Task: estimate the HSE06+D3(BJ)//r2SCAN+rVV10 result for a supported Ni6 cluster on the bare (10-10) facet of ZnO in the wurtzite (B4) structure (lowest form found, unreacted with the surface) (remark: the same calculation in r2SCAN+rVV10 missed its lab check; the intact adatom is only metastable).
Answer: binding energy per atom relative to isolated adatoms (positive = bound) 0.74 eV

Task: estimate the PBEsol result for Mn_2 cluster on the clean GaAs(110) surface (lowest form found, unreacted with the surface) (remark: the same calculation in r2SCAN+rVV10 missed its lab check; an atom lies within the surface; the heaped form may be barely stable, or a saddle).
Answer: binding energy per atom relative to isolated adatoms (positive = bound) 0.31 eV, reaction energy for cluster(N) → cluster(N−1) + isolated adatom, all adsorbed 0.63 eV and average binding energy per atom of the supported cluster, free-atom reference (positive = bound) 2.91 eV

Q: What does r2SCAN+rVV10 give for Mn_3 on clean β-Si3N4(0001) (lowest form found, unreacted with the surface) (remark: this method missed its lab check; the surface is metastable, as it has a lower form)?
A: The binding energy per atom relative to isolated adatoms (positive = bound) is -0.43 eV, the reaction energy for cluster(N) → cluster(N−1) + isolated adatom, all adsorbed is 0.07 eV and the average binding energy per atom of the supported cluster, free-atom reference (positive = bound) is 4.06 eV.

Task: estimate the PBEsol result for a supported Mn_5 cluster on θ-TaN(0001) terminated by a complete NH layer at the next N positions (lowest form found, unreacted with the surface) (remark: the same calculation in r2SCAN+rVV10 missed its lab check; rests on an intact structure that is metastable against reacting with the surface; an idealized termination).
Answer: binding energy per atom relative to isolated adatoms (positive = bound) -0.16 eV, reaction energy for cluster(N) → cluster(N−1) + isolated adatom, all adsorbed -0.52 eV, average binding energy per atom of the supported cluster, free-atom reference (positive = bound) 2.83 eV and fragmentation energy, N → 3 + 2 atoms, both fragments adsorbed -1.06 eV

Q: What does PBEsol give for 3-atom Nb cluster on the Pt(111) surface (lowest form found, unreacted with the surface) (remark: the same calculation in r2SCAN+rVV10 missed its lab check)?
A: The binding energy per atom relative to isolated adatoms (positive = bound) is -0.36 eV, the reaction energy for cluster(N) → cluster(N−1) + isolated adatom, all adsorbed is -0.28 eV and the formation energy per atom relative to the bulk metal is 0.43 eV.

Task: estimate the r2SCAN+rVV10 result for a supported Al_6 cluster on 1L HfS2 (1T polytype) (lowest form found, unreacted with the surface) (remark: this method missed its lab check; a larger cell may hold a lower, longer shape).
Answer: binding energy per atom relative to isolated adatoms (positive = bound) 0.15 eV, reaction energy for cluster(N) → cluster(N−1) + isolated adatom, all adsorbed 0.49 eV, formation energy per atom relative to the bulk metal 1.21 eV, average binding energy per atom of the supported cluster, free-atom reference (positive = bound) 2.53 eV, fragmentation energy, N → 4 + 2 atoms, both fragments adsorbed 0.65 eV and fragmentation energy, N → 3 + 3 atoms, both fragments adsorbed 0.68 eV

Task: estimate the rev-vdW-DF2 result for Mg_4 cluster supported on a MoTe2 monolayer (lowest form found, unreacted with the surface) (remark: the same calculation in r2SCAN+rVV10 missed its lab check).
Answer: binding energy per atom relative to isolated adatoms (positive = bound) 0.27 eV, formation energy per atom relative to the bulk metal 0.81 eV, average binding energy per atom of the supported cluster, free-atom reference (positive = bound) 0.57 eV and fragmentation energy, N → 2 + 2 atoms, both fragments adsorbed 0.58 eV

Task: estimate the rev-vdW-DF2 result for Zn_4 on a bare (110)-oriented rutile TiO2 substrate (lowest form found, unreacted with the surface) (remark: the same calculation in r2SCAN+rVV10 missed its lab check; depends on the slab's thickness; the flat form isn't level).
Answer: binding energy per atom relative to isolated adatoms (positive = bound) 0.39 eV, reaction energy for cluster(N) → cluster(N−1) + isolated adatom, all adsorbed 0.33 eV, formation energy per atom relative to the bulk metal 0.42 eV, average binding energy per atom of the supported cluster, free-atom reference (positive = bound) 0.68 eV and fragmentation energy, N → 2 + 2 atoms, both fragments adsorbed 0.82 eV

Q: What does PBEsol give for Pd_3 cluster on the clean TiC(100) surface (lowest form found, unreacted with the surface) (remark: the same calculation in r2SCAN+rVV10 missed its lab check)?
A: The binding energy per atom relative to isolated adatoms (positive = bound) is 0.33 eV, the reaction energy for cluster(N) → cluster(N−1) + isolated adatom, all adsorbed is 0.52 eV, the formation energy per atom relative to the bulk metal is 0.53 eV and the average binding energy per atom of the supported cluster, free-atom reference (positive = bound) is 3.92 eV.

Q: What does rev-vdW-DF2 give for Pd_2 on low-temperature (α) cristobalite SiO2(101), 4.9 F·nm⁻² (lowest form found, unreacted with the surface) (remark: the same calculation in r2SCAN+rVV10 missed its lab check; an atom lies within the surface)?
A: The binding energy per atom relative to isolated adatoms (positive = bound) is 0.41 eV and the reaction energy for cluster(N) → cluster(N−1) + isolated adatom, all adsorbed is 0.81 eV.